First-principles data

crystal & case & theory & remark & result \\
\hline
oxygen vacancy (V_O) in amorphous indium gallium oxide with In:Ga = 2:1 & electron chemical potential at the CBM, ½O$_2$ as the reservoir & HSE06 (relaxed in HSE06) & a learned potential made the glass; not checked against measurements & SD over samples of the formation energy at the ground-state site, q = +2 0.23 eV; SD over samples of the formation energy at the ground-state site, q = 0 0.27 eV \\
interstitial H in amorphous In-Ga-O with an In/Ga atomic ratio of 1/5 & electron chemical potential at the CBM, ½H$_2$ as the reservoir & r2SCAN & a learned potential made the glass; not checked against measurements & SD over samples of the formation energy at the ground-state site, q = +1 0.20 eV; between-sample standard deviation of the formation energy at the energetically most favorable site for charge -1, with the -1 state restricted to the hydride 0.22 eV \\
interstitial hydrogen in amorphous indium gallium zinc oxide (In:Ga:Zn = 3:2:1) & electron chemical potential at the CBM, ½H$_2$ as the reservoir & r2SCAN & a learned potential made the glass; not checked against measurements & SD over samples of the formation energy at the ground-state site, q = +1 0.14 eV; between-sample standard deviation of the formation energy at the energetically most favorable site for charge -1, with the -1 state restricted to the hydride 0.23 eV \\
interstitial hydrogen in amorphous indium gallium zinc oxide (In:Ga:Zn = 1:3:6) & electron chemical potential at the CBM, ½H$_2$ as the reservoir & HSE06 (relaxed in HSE06) & a learned potential made the glass; not checked against measurements & SD over samples of the formation energy at the ground-state site, q = +1 0.12 eV; between-sample standard deviation of the formation energy at the energetically most favorable site for charge -1, with the -1 state restricted to the hydride 0.34 eV \\
interstitial hydrogen in amorphous indium gallium zinc oxide (In:Ga:Zn = 1:4:1) & electron chemical potential at the CBM, ½H$_2$ as the reservoir & HSE06 (relaxed in HSE06) & a learned potential made the glass; not checked against measurements & SD over samples of the formation energy at the ground-state site, q = +1 0.18 eV; between-sample standard deviation of the formation energy at the energetically most favorable site for charge -1, with the -1 state restricted to the hydride 0.27 eV \\
interstitial H in amorphous Ga-Zn-O with an Ga/Zn atomic ratio of 1/2 & electron chemical potential at the CBM, ½H$_2$ as the reservoir & HISS & a learned potential made the glass; not checked against measurements & SD over samples of the formation energy at the ground-state site, q = +1 0.28 eV; between-sample standard deviation of the formation energy at the energetically most favorable site for charge -1, with the -1 state restricted to the hydride 0.22 eV \\
oxygen vacancy (V_O) in amorphous indium zinc oxide with In:Zn = 5:1 & electron chemical potential at the CBM, ½O$_2$ as the reservoir & HISS & a learned potential made the glass; not checked against measurements & SD over samples of the formation energy at the ground-state site, q = +2 0.24 eV; SD over samples of the formation energy at the ground-state site, q = 0 0.34 eV \\
oxygen vacancy (V_O) in amorphous indium gallium zinc oxide with In:Ga:Zn = 1:1:2 & electron chemical potential at the CBM, ½O$_2$ as the reservoir & HSE06 & a learned potential made the glass; not checked against measurements & SD over samples of the formation energy at the ground-state site, q = +2 0.26 eV; SD over samples of the formation energy at the ground-state site, q = 0 0.17 eV \\